Calculations on the (11-20) surface of Mg2PdCu3 (space group R-3m) with r2SCAN meta-GGA yield an E_surf of 1.42 J m⁻².